Calculated properties

adsorbed molybdenum cluster of 6 atoms on clean TiN(100), lowest-energy geometry found, no chemical reaction with the support by DFT (PBEsol) (remark: the same calculation in r2SCAN+rVV10 missed its lab check) -> energy gain per atom on clustering of isolated adatoms (positive if clustering is favorable) 2.38 eV, reaction energy for cluster(N) → cluster(N−1) + isolated adatom, all adsorbed 2.97 eV, excess energy per atom relative to the bulk metal 1.85 eV, average binding energy per atom of the supported cluster, free-atom reference (positive = bound) 5.27 eV, E<sub>frag</sub> (4 + 2 atoms, fragments adsorbed) 2.40 eV, E<sub>frag</sub> (3 + 3 atoms, fragments adsorbed) 3.90 eV
5-atom Ta cluster on the W(110) surface, lowest-energy geometry found, no chemical reaction with the support by DFT (PBEsol) (remark: the same calculation in r2SCAN+rVV10 missed its lab check) -> energy gain per atom on clustering of isolated adatoms (positive if clustering is favorable) 0.59 eV, reaction energy for cluster(N) → cluster(N−1) + isolated adatom, all adsorbed 0.61 eV, excess energy per atom relative to the bulk metal 0.40 eV, average binding energy per atom of the supported cluster, free-atom reference (positive = bound) 8.53 eV, E<sub>frag</sub> (3 + 2 atoms, fragments adsorbed) 1.10 eV
a 3-atom Ir cluster on bare rutile TiO2(110), lowest form found, unreacted with the surface by rev-vdW-DF2 (remark: the same calculation in r2SCAN+rVV10 missed its lab check; depends on the slab's thickness) -> energy gain per atom on clustering of isolated adatoms (positive if clustering is favorable) 1.79 eV, reaction energy for cluster(N) → cluster(N−1) + isolated adatom, all adsorbed 2.69 eV, excess energy per atom relative to the bulk metal 3.10 eV, average binding energy per atom of the supported cluster, free-atom reference (positive = bound) 4.61 eV
adsorbed ruthenium cluster of 6 atoms on clean ZrN(100), lowest-energy geometry found, no chemical reaction with the support by RPBE (remark: the same calculation in r2SCAN+rVV10 missed its lab check; the program warned about an electronic state) -> energy gain per atom on clustering of isolated adatoms (positive if clustering is favorable) 0.62 eV, reaction energy for cluster(N) → cluster(N−1) + isolated adatom, all adsorbed 0.42 eV, excess energy per atom relative to the bulk metal 1.38 eV, average binding energy per atom of the supported cluster, free-atom reference (positive = bound) 4.59 eV, E<sub>frag</sub> (4 + 2 atoms, fragments adsorbed) 1.44 eV, E<sub>frag</sub> (3 + 3 atoms, fragments adsorbed) 1.23 eV
adsorbed molybdenum cluster of 4 atoms on clean GaN(10-10), lowest-energy geometry found, no chemical reaction with the support by HSE06+D3(BJ)//r²SCAN+rVV10 (remark: the same calculation in r2SCAN+rVV10 missed its lab check; rests on an intact structure that is metastable against reacting with the surface) -> energy gain per atom on clustering of isolated adatoms (positive if clustering is favorable) 1.22 eV, average binding energy per atom of the supported cluster, free-atom reference (positive = bound) 3.79 eV, E<sub>frag</sub> (2 + 2 atoms, fragments adsorbed) 1.10 eV
3-atom Mo cluster on chlorinated monoclinic HfO2(-111), with 2.3 terminal Cl and 6.9 bridging Cl per nm², best structure found, including reacted configurations by rev-vdW-DF2 (remark: the same calculation in r2SCAN+rVV10 missed its lab check; it reacts with the surface, and a lower structure may well be missing) -> energy gain per atom on clustering of isolated adatoms (positive if clustering is favorable) 1.39 eV, excess energy per atom relative to the bulk metal 2.93 eV, average binding energy per atom of the supported cluster, free-atom reference (positive = bound) 3.82 eV
Bi_5/ML-MoS<sub>2</sub> (ML = monolayer), lowest-energy geometry found, no chemical reaction with the support by r²SCAN+rVV10 (remark: this method missed its lab check; the program warned about an electronic state) -> energy gain per atom on clustering of isolated adatoms (positive if clustering is favorable) 1.68 eV, reaction energy for cluster(N) → cluster(N−1) + isolated adatom, all adsorbed 1.13 eV, average binding energy per atom of the supported cluster, free-atom reference (positive = bound) 2.01 eV, E<sub>frag</sub> (3 + 2 atoms, fragments adsorbed) 2.28 eV
Mn_2/ML-WSe<sub>2</sub> (ML = monolayer), lowest-energy geometry found, no chemical reaction with the support by HSE06+D3(BJ)//r²SCAN+rVV10 (remark: the same calculation in r2SCAN+rVV10 missed its lab check) -> energy gain per atom on clustering of isolated adatoms (positive if clustering is favorable) 0.31 eV, reaction energy for cluster(N) → cluster(N−1) + isolated adatom, all adsorbed 0.62 eV, average binding energy per atom of the supported cluster, free-atom reference (positive = bound) 0.75 eV
Bi_4 on H-terminated Si(100)-(2×1), one H per dimer atom, lowest-energy geometry found, no chemical reaction with the support by DFT (PBEsol) (remark: the same calculation in r2SCAN+rVV10 missed its lab check; rests on an intact structure that is metastable against reacting with the surface; a cluster changed between flat and heaped in this method; the flat form isn't level) -> energy gain per atom on clustering of isolated adatoms (positive if clustering is favorable) 2.02 eV, reaction energy for cluster(N) → cluster(N−1) + isolated adatom, all adsorbed 3.41 eV
adsorbed silver cluster of 2 atoms on clean InP(110), lowest-energy geometry found, no chemical reaction with the support by HSE06+D3(BJ)//r²SCAN+rVV10 (remark: the same calculation in r2SCAN+rVV10 missed its lab check) -> energy gain per atom on clustering of isolated adatoms (positive if clustering is favorable) 0.57 eV, reaction energy for cluster(N) → cluster(N−1) + isolated adatom, all adsorbed 1.14 eV, average binding energy per atom of the supported cluster, free-atom reference (positive = bound) 2.35 eV
Pt_6 on clean β-Si<sub>3</sub>N<sub>4</sub>(0001), lowest-energy geometry found, no chemical reaction with the support by DFT (PBEsol) (remark: the same calculation in r2SCAN+rVV10 missed its lab check; the surface is metastable, as it has a lower form; the flat form isn't level) -> energy gain per atom on clustering of isolated adatoms (positive if clustering is favorable) -0.12 eV, reaction energy for cluster(N) → cluster(N−1) + isolated adatom, all adsorbed -0.12 eV, excess energy per atom relative to the bulk metal 0.45 eV, E<sub>frag</sub> (4 + 2 atoms, fragments adsorbed) -0.60 eV, E<sub>frag</sub> (3 + 3 atoms, fragments adsorbed) -1.04 eV
3-atom Cu cluster on the Ru(0001) surface, lowest-energy geometry found, no chemical reaction with the support by r²SCAN+rVV10 (remark: this method missed its lab check; the program warned about an electronic state) -> energy gain per atom on clustering of isolated adatoms (positive if clustering is favorable) 0.21 eV, reaction energy for cluster(N) → cluster(N−1) + isolated adatom, all adsorbed 0.44 eV